Task: estimate the ωB97X-D3(BJ) result for the reactant complex of the gas-phase protolysis RuO(OH)2F2 + H2O → RuO(OH)3F + HF (singlet).
Answer: Ru–F distance (bond broken in the reaction) 1.89 Å, MBO(Ru–F) for the bond broken during the reaction 0.75, H–O distance (bond broken in the reaction) 0.97 Å, MBO(H–O) for the bond broken during the reaction 0.97, Ru–O distance (bond formed in the reaction) 3.77 Å and Mayer bond order of the Ru–O bond formed in the reaction 0.00

Q: What does ωB97X-D3(BJ) give for the saddle point of the gas-phase RuF5 + (CH3)2NNH2 → Ru(CH3N(CH3)NH)F4 + HF protolysis step (doublet PES)?
A: The r(Ru–F) for the bond being broken is 2.06 Å, the Mayer bond order (MBO) of the Ru–F bond being broken is 0.49, the r(H–N) for the bond being broken is 1.17 Å, the Mayer bond order (MBO) of the H–N bond being broken is 0.59, the forming Ru–N bond length is 2.01 Å and the forming-bond Ru-N Mayer BO is 1.26.

Q: What does ωB97X-D3(BJ) give for the reactant complex of the gas-phase silylation RuF5 + SiHCl3 → Ru(SiCl3)F4 + HF (quartet)?
A: The Ru–F distance (bond broken in the reaction) is 1.85 Å, the MBO(Ru–F) for the bond broken during the reaction is 0.80, the H–Si distance (bond broken in the reaction) is 1.46 Å, the MBO(H–Si) for the bond broken during the reaction is 0.95, the Ru–Si distance (bond formed in the reaction) is 3.59 Å and the Mayer bond order of the Ru–Si bond formed in the reaction is 0.00.